{"formula": "C on Hf's site near the interface of monoclinic HfO2(001) on amorphous SiO2", "case": "0.4 Å into the monoclinic HfO2 from interface 2, at a site bonded to 7 O", "xc": "hybrid DFT (HSE06)", "remark": "one site in one model; a metastable level; includes a wider rearrangement of the stack; its depth differs with its charge; this method missed its lab check", "height of the -1/-2 charge-state transition level above the valence band maximum of monoclinic HfO2 [eV]": 3.56, "E_CBM(monoclinic HfO2) − ε(-1/-2) [eV]": 2.12, "ε(-1/-2) − E_VBM, a-SiO2 [eV]": 4.17, "(-1/-2) charge transition level below the CBM of amorphous SiO2 [eV]": 3.30}